Simulation summary

| Formula | Space group | Functional | Result |
|---|---|---|---|
| Ti₂AlSb₃ | P4̄m2, No. 115 | PBEsol | elastic constant C33 198.0 GPa; elastic constant C44 71.41 GPa; Drude plasma energy (mean over directions) 3.349 eV; Drude plasma energy (in the basal plane) 3.943 eV; Drude plasma energy (along c) 1.594 eV; resistivity times mean free path, ρλ (mean over directions) 20.52 10⁻¹⁶ Ω m² |
| SrScAg₅ | I4̄m2, No. 119 | PBEsol | elastic constant C33 133.7 GPa; elastic constant C44 16.47 GPa; Poisson's ratio (Hill average) 0.355; longitudinal speed of sound in a polycrystal 3.702 km/s; transverse speed of sound in a polycrystal 1.758 km/s; elastic Debye temperature 215.3 K |
| Mg2SSe | R-3m | r2SCAN | elastic constant C33 145.8 GPa; elastic constant C44 50.32 GPa; Poisson's ratio (Hill average) 0.215; longitudinal speed of sound in a polycrystal 6.377 km/s; transverse speed of sound in a polycrystal 3.843 km/s; elastic Debye temperature 474.7 K |
| NbPt₂Al₃ | P4/mmm, No. 123 | PBEsol | elastic constant C33 232.8 GPa; elastic constant C44 92.34 GPa; Drude plasma energy (mean over directions) 4.075 eV; Drude plasma energy (in the basal plane) 3.970 eV; Drude plasma energy (along c) 4.277 eV; resistivity times mean free path, ρλ (mean over directions) 15.70 10⁻¹⁶ Ω m² |
| AgCu₈ | I4/mmm, No. 139 | PBEsol | elastic constant C33 197.7 GPa; elastic constant C44 82.78 GPa; Poisson's ratio (Hill average) 0.349; longitudinal speed of sound in a polycrystal 4.945 km/s; transverse speed of sound in a polycrystal 2.381 km/s; elastic Debye temperature 348.6 K |
| Ta5NbRh2 | P-4m2 | PBEsol | elastic constant C33 466.6 GPa; elastic constant C44 82.73 GPa; Poisson's ratio (Hill average) 0.298; longitudinal speed of sound in a polycrystal 5.078 km/s; transverse speed of sound in a polycrystal 2.725 km/s; elastic Debye temperature 354.6 K |
| TaAgGa | P4/nmm, No. 129 | PBEsol | elastic constant C33 175.4 GPa; elastic constant C44 38.48 GPa; Drude plasma energy (mean over directions) 4.359 eV; Drude plasma energy (in the basal plane) 5.103 eV; Drude plasma energy (along c) 2.218 eV; resistivity times mean free path, ρλ (mean over directions) 13.20 10⁻¹⁶ Ω m² |
| VRuCoSi₃ | R3m, No. 160 | PBEsol | elastic constant C33 302.8 GPa; elastic constant C44 70.02 GPa; Poisson's ratio (Hill average) 0.376; longitudinal speed of sound in a polycrystal 6.626 km/s; transverse speed of sound in a polycrystal 2.952 km/s; elastic Debye temperature 412.9 K |
| Pb2CdSnS4 | R-3m | PBEsol | elastic constant C33 93.28 GPa; elastic constant C44 35.62 GPa; Poisson's ratio (Hill average) 0.317; longitudinal speed of sound in a polycrystal 3.877 km/s; transverse speed of sound in a polycrystal 2.005 km/s; elastic Debye temperature 233.0 K |
| TiNiCuSi₂ | I4̄m2, No. 119 | PBEsol | elastic constant C33 298.3 GPa; elastic constant C44 78.19 GPa; Poisson's ratio (Hill average) 0.322; longitudinal speed of sound in a polycrystal 6.694 km/s; transverse speed of sound in a polycrystal 3.430 km/s; elastic Debye temperature 487.8 K |
| Y₂IrCuC | P4/mmm, No. 123 | HSE06 | elastic constant C33 477.7 GPa; elastic constant C44 40.98 GPa; Poisson's ratio (Hill average) 0.269; longitudinal speed of sound in a polycrystal 5.188 km/s; transverse speed of sound in a polycrystal 2.916 km/s; elastic Debye temperature 363.7 K |
| Ca₄Cd | I4/m, No. 87 | LDA | elastic constant C33 39.43 GPa; elastic constant C44 18.07 GPa; Poisson's ratio (Hill average) 0.299; longitudinal speed of sound in a polycrystal 3.706 km/s; transverse speed of sound in a polycrystal 1.983 km/s; elastic Debye temperature 203.5 K |
| NbPt₃ | P6₃/mmc, No. 194 | HSE06 | elastic constant C33 448.4 GPa; elastic constant C44 77.62 GPa; highest zone-centre vibration of the computed cell 190.6 cm⁻¹; Poisson's ratio (Hill average) 0.324; longitudinal speed of sound in a polycrystal 4.857 km/s; transverse speed of sound in a polycrystal 2.477 km/s |
| TiPtAu | P4/nmm, No. 129 | PBEsol | elastic constant C33 327.4 GPa; elastic constant C44 81.87 GPa; Poisson's ratio (Hill average) 0.381 |
| Zr₃NbGa₂N₂ | P3m1, No. 156 | PBEsol | elastic constant C33 253.8 GPa; elastic constant C44 114.2 GPa; Poisson's ratio (Hill average) 0.262; longitudinal speed of sound in a polycrystal 6.296 km/s; transverse speed of sound in a polycrystal 3.576 km/s; elastic Debye temperature 477.2 K |
| Hf₃TiCN₃ | P4/mmm, No. 123 | PBEsol | elastic constant C33 552.4 GPa; elastic constant C44 147.8 GPa; Poisson's ratio (Hill average) 0.227; longitudinal speed of sound in a polycrystal 6.575 km/s; transverse speed of sound in a polycrystal 3.908 km/s; elastic Debye temperature 576.9 K |